Calculated properties

At the r2SCAN level, Ti3SiC2(0001) contact to 4H-SiC(0001) with interstitial Cl at the interface (3.05 x 10^14 cm^-2) (remark: a lone dopant may differ; an idealized interface; this method failed its lab check on Si and Ge) shows a site energy of the impurity at an interstitial position inside 4H-SiC, measured from the main interface site of 5.81 eV, an energy at an interstitial site in the interface with respect to the main interfacial site of 0.00 eV and a ΔE (interstitial in Ti3SiC2 interior minus main interface site) of -1.22 eV.
At the r2SCAN level, Bi in place of Si at the interface of C49-TiSi2(021) on Si(110) (1.19×10¹⁴ per cm²) (remark: the contact is strongly strained; an idealized interface; this method failed its lab check) shows a relative energy E_rel on an interior Si lattice site (main interface site taken as zero) of 1.60 eV, an E(Si site, 5th atomic layer of Si) − E(main interface site) of 1.47 eV, an energy at the substitutional site in the third Si atomic layer relative to the main interface site of 1.15 eV, a ΔE vs. main interface site (Si site, atomic layer 1 of Si) of 0.00 eV, a ΔE(X_Si, layer 2 of C49-TiSi2), referenced to the main interface site of 0.64 eV and a relative energy of a dopant substituting for Si in bulk C49-TiSi2 (main interface site = 0) of 2.23 eV.
At the r2SCAN level, Al substituting for Si at the Si(001)/SiO2 interface (graded model) (1.69 x 10^14 cm^-2) (remark: energies inside the insulator are largely the cost of charging the slab; an idealized interface; this method failed its lab check) shows a relative energy E_rel on an interior Si lattice site (main interface site taken as zero) of 0.90 eV, an energy for Si-site substitution in the sixth atomic plane of Si with respect to the main interfacial site of 0.90 eV, an energy at the substitutional site in the third Si atomic layer relative to the main interface site of 0.76 eV, a ΔE vs. main interface site (Si site, atomic layer 1 of Si) of 0.00 eV and a relative energy (Si site in bulk-like SiO2 vs. main interface site) of 1.95 eV.
According to r2SCAN, substitutional Pd on the Ni site at the NiSi2(110)/Si(110) interface (1.59 x 10^14 cm^-2) (remark: another sort of site lies lower; an idealized interface; this method failed its lab check) has a relative energy (Si site in bulk-like NiSi2 vs. main interface site) of -0.42 eV.
According to HSE06, the Si0.5Ge0.5/Ge(001) heterojunction with Na incorporated interstitially at the interface (1.55 x 10^14 cm^-2) (remark: the alloy is an ordered stand-in) has an energy of an interstitial in bulk Ge relative to the main interface site of 0.06 eV, an energy at an interstitial site in the interface with respect to the main interfacial site of 0.00 eV and a ΔE (interstitial in Si0.5Ge0.5 interior minus main interface site) of 0.02 eV.
According to HSE06, H as an interstitial at the interface of TiGe2(010) on Ge(001) (1.24×10¹⁴ per cm²) (remark: another sort of site lies lower; the contact is strongly strained; an idealized interface; the same calculation in r2SCAN failed its lab check) has an energy of an interstitial in bulk Ge relative to the main interface site of 1.71 eV, an energy with respect to the main interfacial site when replacing germanium in the first atomic layer of TiGe2 of -0.28 eV, an energy at an interstitial site in the interface with respect to the main interfacial site of 0.00 eV and a ΔE (interstitial in TiGe2 interior minus main interface site) of 0.41 eV.
At the HSE06 level, O substituting for As at the Ag(110)/GaAs(110) interface (2.2 x 10^14 cm^-2) (remark: an idealized interface; the same calculation in r2SCAN failed its lab check on Si and Ge) shows a relative energy (As site in bulk-like GaAs vs. main interface site) of 1.45 eV, an energy at the As site in the second atomic layer of GaAs relative to the main interface site of 0.44 eV and an energy with respect to the main interfacial site when replacing arsenic in the first atomic layer of GaAs of 0.00 eV.
According to r2SCAN, magnesium incorporated on aluminum, gallium or indium sites at the interface between In0.5Al0.5P and the In0.5Ga0.5P(001) substrate (1.55 x 10^14 cm^-2) has an energy with respect to the main interfacial site when replacing aluminum in the first atomic layer of In0.5Al0.5P of 0.06 eV, a relative energy (In site in bulk-like In0.5Al0.5P vs. main interface site) of 0.22 eV and a relative energy (Al site in bulk-like In0.5Al0.5P vs. main interface site) of 0.12 eV.
According to r2SCAN, the N-for-As or N-for-P substitution at the heterointerface of In0.5Ga0.5As on (001)-oriented InP (1.43 x 10^14 cm^-2) has a relative energy (P site in bulk-like InP vs. main interface site) of 0.01 eV, an E(P site, 6th atomic layer of InP) − E(main interface site) of 0.01 eV, a ΔE vs. main interface site (P site, InP atomic layer 4) of 0.00 eV, an energy at the P site in the second atomic layer of InP relative to the main interface site of 0.01 eV, an energy with respect to the main interfacial site when replacing arsenic in the first atomic layer of In0.5Ga0.5As of 0.03 eV and a relative energy (As site in bulk-like In0.5Ga0.5As vs. main interface site) of 0.11 eV.
At the HSE06 level, Ge substituting for Si at the Mo(110)/4H-SiC(0001) interface (1.22 x 10^14 cm^-2) (remark: an idealized interface; the same calculation in r2SCAN failed its lab check on Si and Ge) shows a ΔE(X_Si, 4H-SiC bulk) vs. main interface site of 0.37 eV, an energy relative to the main interface site for a dopant substituting for Si in the 3rd atomic layer of 4H-SiC of 0.25 eV and a relative energy of the substitutional impurity on the Si site in the 1st atomic layer of 4H-SiC (main interface site = 0) of 0.00 eV.
At the r2SCAN level, the Ge-for-Al or Ge-for-Ga substitution at the heterointerface of Al0.25Ga0.75N on (0001)-oriented GaN (2.85 x 10^14 cm^-2) shows a relative energy (Al site in bulk-like Al0.25Ga0.75N vs. main interface site) of 0.03 eV.
At the r2SCAN level, Al in place of Ge at the interface of NiGe(001) on Ge(001) (1.03×10¹⁴ per cm²) (remark: the contact is strongly strained; an idealized interface; this method failed its lab check) shows a relative energy E_rel on an interior Ge lattice site (main interface site taken as zero) of 0.80 eV, an energy at the substitutional site in the seventh Ge atomic layer relative to the main interface site of 0.76 eV, an energy at the substitutional site in the third Ge atomic layer relative to the main interface site of 0.47 eV, a ΔE vs. main interface site (Ge site, atomic layer 1 of Ge) of 0.22 eV, an energy at the Ge site in the second atomic layer of NiGe relative to the main interface site of 0.08 eV and an E(Ge site, NiGe atomic layer 3) − E(main interface site) of 0.00 eV.
At the r2SCAN level, the Be-for-Ga or Be-for-In substitution at the heterointerface of In0.25Ga0.75As on (001)-oriented GaAs (1.56 x 10^14 cm^-2) shows a relative energy (Ga site in bulk-like GaAs vs. main interface site) of 0.09 eV, a dopant energy when replacing gallium in the seventh atomic layer on the GaAs side, referenced to the principal interface site of 0.08 eV, an E(Ga site, GaAs atomic layer 3) − E(main interface site) of 0.05 eV, an energy with respect to the main interfacial site when replacing gallium in the first atomic layer of GaAs of 0.04 eV, an energy at the Ga site in the second atomic layer of In0.25Ga0.75As relative to the main interface site of 0.00 eV and a relative energy (In site in bulk-like In0.25Ga0.75As vs. main interface site) of 0.02 eV.
At the r2SCAN level, Ga in place of Ge at the interface of PtGe2(100) on Ge(001) (1.55×10¹⁴ per cm²) (remark: the contact is strongly strained; an idealized interface; this method failed its lab check) shows an E(Ge site, PtGe2 atomic layer 3) − E(main interface site) of 0.16 eV and a relative energy (Ge site in bulk-like PtGe2 vs. main interface site) of 0.16 eV.
According to HSE06, Si in place of Ga or In at the interface of In0.25Ga0.75As on GaAs(001) (1.56×10¹⁴ per cm²) has a relative energy (Ga site in bulk-like GaAs vs. main interface site) of 0.07 eV, an E(Ga site, GaAs atomic layer 3) − E(main interface site) of 0.00 eV, an energy with respect to the main interfacial site when replacing gallium in the first atomic layer of GaAs of 0.03 eV and a relative energy (Ga site in bulk-like In0.25Ga0.75As vs. main interface site) of -0.02 eV.
At the HSE06 level, Sb in place of Ge at the interface of Y3Ge5(0001) on Ge(111) (1.2×10¹⁴ per cm²) (remark: an idealized interface; the same calculation in r2SCAN failed its lab check) shows a relative energy E_rel on an interior Ge lattice site (main interface site taken as zero) of 0.92 eV, an energy at the substitutional site in the third Ge atomic layer relative to the main interface site of 0.76 eV, an energy at the Ge site in the second atomic layer of Y3Ge5 relative to the main interface site of 0.00 eV and a relative energy (Ge site in bulk-like Y3Ge5 vs. main interface site) of -0.04 eV.
According to HSE06, Si(001)/MoSi2(110) heterointerface with Sn atoms occupying Si sites (1.12 x 10^14 cm^-2) (remark: an idealized interface; the same calculation in r2SCAN failed its lab check) has a relative energy E_rel on an interior Si lattice site (main interface site taken as zero) of 0.42 eV, an energy at the substitutional site in the third Si atomic layer relative to the main interface site of 0.09 eV, a ΔE vs. main interface site (Si site, atomic layer 1 of Si) of 0.00 eV and a relative energy (Si site in bulk-like MoSi2 vs. main interface site) of 1.84 eV.
According to r2SCAN, Sn in place of Si at the interface of NiSi(001) on Si(001) (1.12×10¹⁴ per cm²) (remark: the contact is strongly strained; an idealized interface; this method failed its lab check) has a relative energy (Si site in bulk-like NiSi vs. main interface site) of 1.19 eV.
At the HSE06 level, C54-TiSi2(311)/Si(111) interface with Ge substituted for Si (1.3 x 10^14 cm^-2) (remark: the contact is strongly strained; an idealized interface; the same calculation in r2SCAN failed its lab check) shows a relative energy E_rel on an interior Si lattice site (main interface site taken as zero) of 0.07 eV, an energy at the substitutional site in the third Si atomic layer relative to the main interface site of 0.05 eV, a ΔE (substituting for Si in Si atomic layer 2, relative to the main interface site) of 0.00 eV and a relative energy of a dopant substituting for Si in bulk C54 TiSi2 (main interface site = 0) of 0.24 eV.
According to r2SCAN, NiSi2(001)/Si(001) interface with interstitial O (1.69 x 10^14 cm^-2) (remark: a lone dopant may differ; an idealized interface; this method failed its lab check) has an energy of an interstitial in bulk Si relative to the main interface site of 0.23 eV, an energy at an interstitial site in the interface with respect to the main interfacial site of 0.00 eV, a ΔE (interstitial in NiSi2 interior minus main interface site) of 1.67 eV and a relative energy (Si site in bulk-like NiSi2 vs. main interface site) of 1.96 eV.
According to r2SCAN, substitutional B at the SiO2/Si(001) interface, Si site, rough interface model (1.69 x 10^14 cm^-2) (remark: a nearly equal site gives another shift; energies inside the insulator are largely the cost of charging the slab; an idealized interface; this method failed its lab check) has a relative energy E_rel on an interior Si lattice site (main interface site taken as zero) of 0.02 eV, an energy for Si-site substitution in the sixth atomic plane of Si with respect to the main interfacial site of 0.03 eV, an energy at the substitutional site in the third Si atomic layer relative to the main interface site of 0.09 eV, a ΔE (substituting for Si in Si atomic layer 2, relative to the main interface site) of 0.00 eV, a ΔE vs. main interface site (Si site, atomic layer 1 of Si) of 0.36 eV and a relative energy (Si site in bulk-like SiO2 vs. main interface site) of 3.26 eV.
According to HSE06, interfacial Hf_Ni in NiSi(101)/Si(111) (1.95 x 10^14 cm^-2) (remark: another sort of site lies lower; a lone dopant may differ; an idealized interface; the same calculation in r2SCAN failed its lab check) has an energy at the Ni site in the second atomic layer of NiSi relative to the main interface site of 0.00 eV and a relative energy (Ni site in bulk-like NiSi vs. main interface site) of 2.31 eV.
At the r2SCAN level, Si(111)/NiSi(100) heterointerface with C atoms occupying Si sites (1.3 x 10^14 cm^-2) (remark: another sort of site lies lower; the contact is strongly strained; an idealized interface; this method failed its lab check) shows a relative energy (Ni site in bulk-like NiSi vs. main interface site) of 1.11 eV and a relative energy (Si site in bulk-like NiSi vs. main interface site) of 2.27 eV.
According to r2SCAN, Ir in place of Ni at the interface of NiSi(001) on Si(001) (1.12×10¹⁴ per cm²) (remark: the contact is strongly strained; an idealized interface; this method failed its lab check) has a relative energy E_rel on an interior Si lattice site (main interface site taken as zero) of 2.13 eV, an E(Ni site, NiSi atomic layer 3) − E(main interface site) of 0.05 eV, a ΔE vs. main interface site (Ni site, NiSi atomic layer 4) of 0.00 eV and a relative energy (Ni site in bulk-like NiSi vs. main interface site) of 0.09 eV.